Computed values

Calculations on TiSiN2O (Cm) with PBE0 yield a calculated smallest direct gap of 4.199 eV.

Calculations on AgAl5S8 (silver aluminum sulfide) (F-43m) (at 9 GPa) with PBE+D3(BJ) yield a volume of 16.8 Å³/atom.

With GGA-PBE, we obtain for LuAuAl intermetallic (F-43m) a lowest optical phonon at the zone centre (negative if imaginary) of 124.1 cm⁻¹.

With HSE06@PBE, we obtain for HfSiC2 (R3m) (+1% biaxial strain in the (0001) plane) a calculated smallest direct gap of 2.173 eV.

With r²SCAN, we obtain for InN (indium nitride) (P-6m2) a density of states within about 0.2 eV of the Fermi level of 0.099 states/eV per atom and an energy relative to the wurtzite structure of 576.9 meV/atom.

Calculations on HfSnS2Se2 (Pm) (+1.6% biaxial strain in the (100) plane) with HSEsol yield a calculated band gap of 0.00 eV.

Calculations on ZrSe2 (zirconium selenide) (P-3m1) (-1.5% uniaxial strain along [11-20]) with PBE+D3(BJ) yield a calculated band gap of 0.00 eV. Measurements on unstrained ZrSe2 (P-3m1) find a band gap of 1.2 eV.

Calculations on HfSn3O8 (hafnium tin oxide) (P2) (on the lattice of HfTi3O8) with SCAN yield a calculated smallest direct gap of 3.905 eV.

Calculations on K2TiF6 (potassium titanium fluoride) (P-3m1) with GGA-PBEsol yield a calculated smallest direct gap of 4.970 eV.

Calculations on AlGa4P3As2 (R3m) with GGA-PBEsol yield a volume of 21.2 Å³/atom.

With optB88-vdW, we obtain for InGa3SeS3 (P3m1) (-3% uniaxial strain along [0001], other dimensions held) an energy relative to the unstrained cell of 3.402 meV/atom and a uniaxial stress, positive in tension of -1.605 GPa.

Calculations on MgMn4Ge (magnesium manganese germanide) (Pmc21) with GGA-PBE yield a volume of 13.8 Å³/atom.

With optB88-vdW, we obtain for ordered Ga0.8Al0.2P (R3m) a mean electron mass of 0.11 m_e.

With B3LYP, we obtain for SrY2Si2 (strontium yttrium silicide) (P4mm) (remark: doubtful: the step to a band edge, which was taken from another method's bands, may not hold here) a calculated band gap of 1.01 eV.

Calculations on SnSi2Ge3 (P3m1) (-1.5% uniaxial strain along [1-100]) with GGA-PBEsol yield a lattice constant a of 4.018 Å, a lattice constant c of 9.970 Å, a density of 4.636 g/cm³, a mean distance to the nearest neighbour of 2.430 Å, a shortest distance from Ge to its first shell of neighbours of 2.399 Å and a longest distance from Ge to its first shell of neighbours of 2.636 Å.

Calculations on MnCl2 (manganese chloride) (C2/m) with r²SCAN+rVV10 yield a bulk modulus of 24 GPa. In the lab, MnCl2 (R-3m) shows a bulk modulus of 17.8 GPa.

Calculations on TiTaNbC3 (titanium tantalum niobium carbide) (I4mm) (-0.5% uniaxial strain along [110]) with r²SCAN yield a lattice constant a of 3.131 Å, a lattice constant c of 13.29 Å, a density of 9.121 g/cm³, a mean distance to the nearest neighbour of 2.176 Å, a shortest distance from C to its first shell of neighbours of 2.161 Å and a longest distance from C to its first shell of neighbours of 2.300 Å.

With SevenNet-0 (machine-learned potential), we obtain for LiBiO3 (lithium bismuth oxide) (R-3) a bulk modulus of 61 GPa.

Calculations on ordered Ge0.75Si0.25 (P3m1) with GGA-PBE yield a lowest optical phonon at the zone centre (negative if imaginary) of 62.58 cm⁻¹.

Calculations on ZrGeSiO6 (P2) (at 10 GPa) with PET-MAD-S 1.6 (machine-learned potential) yield a volume of 16.3 Å³/atom.

Calculations on MgCd2ZnS4 (magnesium cadmium zinc sulfide) (Pmmm) with r²SCAN yield an energy of formation of -0.92 eV/atom.

With LDA, we obtain for SrCaTi2O6 (Fm-3m) (remark: doubtful: it includes the strain energy of another functional's geometry) an energy of formation of -3.53 eV/atom.

With r²SCAN, we obtain for ordered Zr0.5Ti0.5N (Cmmm) (-0.5% biaxial strain in the (010) plane) a volume of 10.8 Å³/atom.

Calculations on LuScPCl (R3m) with LAK yield a density of states within about 0.2 eV of the Fermi level of 0.354 states/eV per atom and a mean Fermi velocity of 4.643 10⁵ m/s.

Calculations on InAsAl2N4 (P-42m) with GGA-PBEsol yield a lowest optical phonon at the zone centre (negative if imaginary) of 61.12 cm⁻¹.

Calculations on PtCu4 intermetallic (Immm) with GGA-PBE (remark: doubtful: it includes the strain energy of another functional's geometry) yield an energy of formation of -0.06 eV/atom.

Calculations on GaSb (gallium antimonide) (Cmcm) (on the lattice of InSb) with GGA-PBEsol yield a mean distance to the nearest neighbour of 2.921 Å and a mean distance from the Ga site to its 8 nearest neighbours of 3.204 Å.

With GGA-PBE, we obtain for Zn4Sn2SiGeN8 (P1) (-3% biaxial strain in the (001) plane) a lattice constant a of 5.191 Å, a lattice constant b of 5.488 Å, a lattice constant c of 6.758 Å, a density of 6.138 g/cm³, a mean distance to the nearest neighbour of 1.892 Å and a shortest distance from Zn to its first shell of neighbours of 2.015 Å.

Calculations on a sheet of Al2SeS with GGA-PBEsol (remark: without LO-TO splitting) yield a top optical phonon of 486 cm-1.

Calculations on SnGeSiO6 (P2) with LDA (remark: doubtful) yield a hole mass (harmonic mean over directions) of 2.881 m_e.

Calculations on HfTaV4N6 (hafnium tantalum vanadium nitride) (P3m1) (-1.6% biaxial strain in the (10-10) plane) with LDA yield a volume of 8.9 Å³/atom.

Calculations on InP (indium phosphide) (R-3m) (at 12 GPa) with revPBE+D3(BJ) yield a mean electron mass of 0.22 m_e. Experiment gives InP (F-43m) at ambient pressure an electron mass of 0.077 m_e (conductivity).